DFT results

compound & space group & case & functional & remark & result \\
\hline
pristine TiN(100) & - & reaction [C6H13S]* + MoO2Cl2 → Cl* + [C6H13S]MoO2Cl at a full inhibitor layer of hexanethiol (bound by HexSH → C6H13S* + ½ H2; 5.6 per nm²), less one molecule per cell,, in-plane cell area 1.78 nm² & rev-vdW-DF2//r2SCAN+rVV10 & not checked against measurements & reaction energy between isolated reactants and isolated products 0.22 eV \\
the reaction SiCl2I2* → SiCl2I* + I* on Si-terminated TiSi(210) (axes b < c < a) & - & - & rev-vdW-DF2 & this method missed its lab check; the barrier may be too low, as DFT didn't follow the whole path; it probably has a faster way to split & ETS relative to the gas-phase reactant -2.04 eV \\
indium gallium zinc oxide & P2/m & vanadium-for-gallium substitution, Ga and Zn ordered in rows, charge +1, spin 1/2, about Cs symmetry, nucleus: Zn with 4 O at 1.96 to 2.02 Å, 3.25 Å from the atom with the most spin, mean of 2 alike & DD-PBE0 on HSE06 geometries & - & zinc-67 nuclear quadrupole coupling constant (NQCC) -7.57 MHz; Voronoi atomic spin population ρ 0.002 electrons \\
gaseous Mo(C11H19N2)2(NtBu)O (C11H19N2 has SMILES CC(C)(C)c1cc(C(C)(C)C)[n-]n1) & - & from the crystal with space group P-1, 2 formula units per primitive cell & rev-vdW-DF2 & - & total dipole moment μ_tot 2.28 D; ⟨Mo–O⟩ 1.714 Å; ⟨Mo–N⟩ 2.089 Å \\
SiF2 adsorbed on Ni/Si-terminated NiSi(111) & - & - & detailed balance with unit sticking on optB88-vdW//rev-vdW-DF2 & the same calculation in rev-vdW-DF2 missed its lab check on binding energies; some starts fell apart, so it may be short-lived & base-10 logarithm of the desorption rate constant in s⁻¹ at 200 °C -4.3; base-10 logarithm of the desorption rate constant in s⁻¹ at 300 °C -0.6; base-10 logarithm of the desorption rate constant in s⁻¹ at 400 °C 1.9 \\
single gas-phase pair of neutral Sr and Pd atoms & - & lowest electronic state found, classical scattering, repulsive part of the potential, vs. center-of-mass energy & scalar-relativistic LDA & not checked against measurements & σMT(E = 100 eV) 4.58 Å²; σMT(E = 300 eV) 3.02 Å²; σMT(E = 1000 eV) 1.74 Å²; σMT(E = 3000 eV) 0.911 Å² \\
gas-phase dissociative ionization e⁻ + Rh(C5Me5)(C2H4) → Rh(C2H4) + C5Me5⁺ + 2 e⁻ & - & - & r2SCAN-D4//ωB97X-D3(BJ) & not checked against measurements & thermodynamic energy threshold E_thr at 0 K 9.88 eV \\
gas-phase dissociation GaCl3(NCMe) → GaCl2(NCMe) + Cl & - & NCMe: acetonitrile & B2GP-PLYP-D3(BJ)//ωB97X-D3(BJ) & not checked against measurements & energy required to break the bond at T = 0 K 4.45 eV \\
the gas-phase reaction MoFCl4 → MoFCl3 + Cl & - & - & a collision-limit estimate on PBE0-D3(BJ) & not checked against measurements & log10 of the upper limit to the high-pressure-limit rate constant (s⁻¹) at 200 °C -5.5; log10 of the upper limit to the high-pressure-limit rate constant (s⁻¹) at 300 °C -1.6; log10 of the upper limit to the high-pressure-limit rate constant (s⁻¹) at 400 °C 1.2 \\
GaN (0001) growth surface, 2×2, with N adatoms and H surface coverage & - & reaction CH3(g) + H* → CH4(g) (abstraction by a radical) at a surface N adatom, in-plane supercell area 1.05 nm² & r2SCAN+rVV10 & not checked against measurements; an electron probably moves on adsorption; the surface has already gained unpaired spins & E_ads before reaction (negative = bound) -0.98 eV \\
the reaction cyclo[C(C(C)(CH2))CCHC(CH2)CHCH]* → cyclo[C(C(C)(CH2))CCC(CH2)CHCH]* + H* on Ru(10-15) & - & - & RPBE//rev-vdW-DF2 & not checked against measurements & surface reaction energy ΔE, each adsorbate in its own cell -0.18 eV \\
4H-carborundum & - & Sr_C, 2a site, CN = 4 (Si), d_avg = 1.89 Å & DD-RSH-CAM & - & E(4+/3+) - E_VBM 0.71 eV; E_CBM - E(4+/3+) 2.62 eV \\
a Si dangling bond (backed by two O and one Si) near the interface of SiO2 on Si(110) & - & 1.4 Å into the amorphous SiO2 from interface 1, total charge 0, reaction: Si-H + H′2 → Si-H′ + HH′ & HSE06 & one path at one site in one model; this method missed its lab check & forward energy barrier 1.99 eV; ETS − EFS 2.42 eV; energy change of the reaction (products minus reactants) -0.44 eV \\
loss of H⁻ from PH2(SiH3) on gas-phase electron attachment to leave neutral PH(SiH3) & - & - & B2GP-PLYP-D3(BJ)//ωB97X-D3(BJ) & not checked against measurements & thermodynamic energy threshold E_thr at 0 K 2.86 eV \\
surface reaction cyclo[CCHCHCHCHCH](ads) → cyclo[CCCHCHCHCH](ads) + H(ads) on Rh(211) & - & - & r2SCAN+rVV10//rev-vdW-DF2 & the same calculation in rev-vdW-DF2 missed its lab check; the slab's lower magnetic state isn't used & ETS − EIS, with the adsorbed reactant as initial state 0.81 eV \\
pristine NiAl(110) & - & N atom (bonded to H, and to 2 Al and Ni of the surface) of intact adsorbed NH, coverage = 1.08/nm2 & r2SCAN on r2SCAN+rVV10 geometries & - & N Bader charge (ground state) -1.80 e; final-state Bader charge of N, including the core-hole charge -1.54 e; number of electrons gained by the adsorbate on core-hole formation from Bader analysis, which overestimates the charge transfer 0.53 \\
an isolated pair of neutral C and La atoms & - & lowest electronic state found, relative to the separate atoms & scalar-relativistic r2SCAN & not checked against measurements & V(r = 0.15 Å) 10990.8 eV; V(r = 0.2 Å) 6298.3 eV; V(r = 0.25 Å) 3880.6 eV; V(r = 0.3 Å) 2553.7 eV; V(r = 0.35 Å) 1775.0 eV; V(r = 0.4 Å) 1276.1 eV \\
gaseous Rh(chd) & - & name: (1,3-cyclohexadiene)rhodium & ωB97X-D3(BJ) & - & Hirshfeld atomic charge of Rh 0.19 e; Hirshfeld charge on the 1,3-cyclohexadiene ligand -0.19 e; net Hirshfeld spin population at the Rh site 0.85; Hirshfeld spin population on the 1,3-cyclohexadiene ligand 0.15 \\
C/Mo(110) (single adatom) & - & - & transition-state theory on PBEsol with r2SCAN+rVV10's prefactor & the same calculation in r2SCAN+rVV10 missed its lab check on barriers & hop frequency per pathway in the easiest direction at 25 °C 7.3e-08 s⁻¹; hop frequency per pathway in the easiest direction at 100 °C 0.00078 s⁻¹; hop frequency per pathway in the easiest direction at 250 °C 30 s⁻¹; hop frequency per pathway in the easiest direction at 400 °C 11000 s⁻¹ \\
Hf0.5Zr0.5O2 (Pca2₁) doped with Ce at 9.38% of the cation sublattice & - & unstressed, one Zr15Hf14Ce3O64 SQS, uniform polarization inversion, polar → tetragonal → reversed polar & r2SCAN & not checked against measurements & polarisation switching barrier 42.9 meV per formula unit; energy difference between the reversed and initial states at fixed dopant positions 3.0 meV per formula unit; spontaneous polarisation along c, taken as half the switched charge 47.9 μC/cm2 \\
anatase TiO2 with 1 Al for Ti and 1 Ta for Ti in 16 formula units & - & lowest arrangement found, stress-free, space group Pmm2, the ideal anatase cell's axes a ≤ b, single domain at 0 K and fixed strain & LDA & the same calculation in r2SCAN+rVV10 missed its lab check & relative permittivity εr in the b direction from the D–E chord between ±1 MV/cm 46.2; induced polarisation along the b axis at 1 MV/cm 4.00 μC/cm2; Wst (1 MV/cm, E ∥ b) 1.99 J/cm³ \\
SiCl2CH3* → CH3* + SiCl2* on the Si-terminated C49-TiSi2(021) surface (a < c < b) & - & - & harmonic transition-state theory on rev-vdW-DF2 & this method missed its lab check on barriers & log10 of the forward rate constant in s⁻¹ at 200 °C -0.5; log10 of the forward rate constant in s⁻¹ at 300 °C 1.8; log10 of the forward rate constant in s⁻¹ at 400 °C 3.4; common logarithm of the rate constant of the back reaction in s⁻¹ per site, at 300 °C and unit coverages -0.2 \\
gas-phase ion-pair formation e⁻ + BH(OiPr) → B(OiPr)⁺ + H⁻ + e⁻ & - & - & ωB97M-V//ωB97X-D3(BJ) & not checked against measurements & thermodynamic energy threshold E_thr at 0 K 10.10 eV \\
a free-standing (100) film of 6 cation layers cut from monoclinic (P21/c) HfO2 & - & with 1 H2O taken up on each face per 27 Å² cell & HSE06 on r2SCAN+rVV10 geometries & not checked against measurements; sensitive to the arrangement of H; the k-mesh can miss a band edge & ionization energy averaged over both surfaces 7.75 eV; mean of the top- and bottom-surface EAs 1.94 eV; calculated band-gap energy (counting any surface states) 5.80 eV \\
gas-phase dissociation SH(OiPr)⁻ → SH⁻ + OiPr & - & - & ωB97M-V//ωB97X-D3(BJ) & not checked against measurements & reaction energy for dissociation at 0 K 0.61 eV \\
amorphous In-Zn mixed oxide with a molar In-to-Zn ratio of 1:3 & - & O atom (bonded to 4 Zn; 3.78 Å from the defect) at interstitial H (charge -1; as a hydroxyl; nearest metals Zn at 2.2 Å, In at 2.4 Å, Zn at 2.5 Å, In at 2.6 Å and Zn at 2.6 Å) & r2SCAN & such values missed their lab check; a learned potential made the glass; it may ionize in a larger cell; metals trap two of the electrons, and in HSE06 such forms are almost never as stable as charge +1; includes a lasting rearrangement of the glass & ¹⁷O QCC (C_Q) -2.26 MHz; EFG tensor asymmetry 0.34 \\
SnO2 (tetragonal, P42/mnm) with 1.56% Cl occupancy of the O site (8.6×10²⁰ cm⁻³) & - & ordered neutral dopants, lattice constants fixed at pristine r2SCAN values, dopant site symmetry mm2, SOC neglected & r2SCAN & the same calculation in HSE06 missed its lab check; another form is close in energy, and other methods may prefer it & calculated ΔEg (undoped host, same electron density, jellium background) -0.005 eV; increase in the optical gap ΔEg,opt (undoped host, equal electron density in jellium) 1.276 eV; electron optical effective mass (undoped host, same electron concentration, jellium background) 0.376 m_e; unscreened ħω_p (undoped host, same electron count, jellium background) 1.78 eV \\
gas-phase reaction SiF3N(CH3)2 → CH3NCH2 + SiHF3 & - & - & r2SCAN+rVV10//PBE0-D3(BJ) & not checked against measurements & enthalpy of reaction at 298 K 175.8 kJ/mol \\
gas-phase reaction Hacac → CH3C(O)CHCCH2 + H2O & - & Hacac: acetylacetone (enol) & RPBE//PBE0-D3(BJ) & not checked against measurements & enthalpy of reaction at 298 K 144.4 kJ/mol \\
Pd7Se2 & P2_1/c & r²SCAN geometry, b < a < c setting & r2SCAN + Boltzmann transport with a constant mean free path & not checked against measurements & transverse orbital magnetoresistance ratio averaged over three axes for field times mean free path of 100 T nm 3.8 %; transverse orbital magnetoresistance ratio averaged over three axes for field times mean free path of 1000 T nm 77 %; longitudinal orbital magnetoresistance Δρ/ρ at Bℓ = 100 T nm, averaged over three axes 2.4 %; longitudinal orbital magnetoresistance Δρ/ρ at Bℓ = 1000 T nm, averaged over three axes 40 % \\
a-HfO2 on a-SiO2 & - & O atom (bonded to 2 Si at 1.70 to 1.74 Å and 1 Hf at 2.27 Å; 3.7 Å from the defect's centre; 0.1 Å into the amorphous HfO2 from the interface) at an O vacancy (charge +2; 3.1 Å into the amorphous SiO2 from the interface) in a stack & r2SCAN ΔSCF on HSE06 geometries & atoms' shifts narrowly missed their lab check; one small model of the interface; includes a wider rearrangement of the stack & change in the same atom's O 1s binding energy on introducing the defect 1.73 eV \\
H2SO4-mediated Si–O bond hydrolysis in Si(OH)F2–OSiH3 (SiO2 cluster model) in water & - & 3 more waters included explicitly, 1 mol dm⁻³ etchant with its components already associated, proceeds associatively & ωB97M-V/SMD//B3LYP-D4 & this method missed its lab check; the change with temperature is unreliable & Gibbs energy of activation at 80 °C taken as the largest increase from the reactants or any preceding minimum 62.7 kJ/mol; log10(k_Eyring/s⁻¹) per bond at 80 °C with 1 mol/L pre-associated etchant 3.6; Gibbs energy of activation at 160 °C taken as the largest increase from the reactants or any preceding minimum 79.3 kJ/mol; log10(k_Eyring/s⁻¹) per bond at 160 °C with 1 mol/L pre-associated etchant 3.4 \\